Sc₃NiAl₂C (Fd-3m, cubic) was studied in r²SCAN, where its mean spins as shares of the whole spin (C) equals 0.01 μB.
CsLaFeZr₆Cl₁₈ (P-31c, trigonal) was studied in r²SCAN+rVV10, where its computed least direct gap equals 1.88 eV.
Within r²SCAN, ScFeRh₂ (Fm-3m, cubic) is found to have an interband ε2 (0.5 eV) of 44, an interband ε2 (0.75 eV) of 41, an interband ε2 (1 eV) of 34, an interband ε2 (1.25 eV) of 33, an interband ε2 (1.5 eV) of 31 and an interband ε2 (2 eV) of 23.
C₈H₁₀MnN₁₂ (P-1, triclinic) was studied in r²SCAN+rVV10 shifted to the HSE06 gap, where its refractive index at long wavelengths equals 1.84, its electronic permittivity equals 3.38, its refractive index at 589 nm equals 1.89, its birefringence at long wavelengths equals 0.640, its birefringence at 589 nm equals 0.714 and its onset of direct absorption at 1 per μm equals 3.49 eV.
C₁₀H₁₀Cl₆CoN₂ (P-1, triclinic) was studied in r²SCAN+rVV10, where its electron density of states mass equals 9.5 m_e, its effective density of conduction states at 300 K equals 7.3e+20 per cm³, its distance to the next conduction band of its spin equals 0.07 eV, its distance to the conduction bottom of the other spin equals 0.02 eV, its hole density of states mass equals 16 m_e and its effective density of valence states at 300 K equals 1.6e+21 per cm³.
Within r²SCAN, YHfGa3 (Cmcm) is found to have a states at the Fermi level of 0.37 per eV per atom.
EuAg₂Te₂ (P-3m1, trigonal) was studied in r²SCAN+rVV10, where its sizes of spin moments (with spin-orbit coupling, Eu) equals 6.89 μB and its net spin moment (with spin-orbit coupling) equals 6.98 μB per formula unit.
Within r²SCAN, WRh₃Al₂ (P4/mmm, tetragonal) is found to have a formation energy of -0.80 eV/atom.
Within r²SCAN, VRh₅Ir₆ (Immm, orthorhombic) is found to have a nearest neighbours (Rh–Ir) of 2.63 Å, a nearest neighbours (V–Rh) of 2.66 Å, a nearest neighbours (Rh–Rh) of 2.67 Å and a nearest neighbours (V–Ir) of 2.67 Å.
Within r²SCAN, ordered Hf₀.₅Zr₀.₅Ir (Cmcm, orthorhombic) is found to have a volume of 18.1 Å³/atom.
MgCuAg₂ (I-4m2, tetragonal) was studied in r²SCAN, where its reflectance (450 nm) equals 43 %, its reflectance (550 nm) equals 86 %, its reflectance (633 nm) equals 93 % and its reflectance (650 nm) equals 94 %.
AgBiIn₄S₈ (R3m, rhombohedral) was studied in r²SCAN, where its gap slope with pressure equals 12.0 meV/GPa, its computed gap slope with log volume equals -0.81 eV, its computed least direct gap slope with log volume equals -1.18 eV and its hydrostatic bulk modulus equals 67.2 GPa.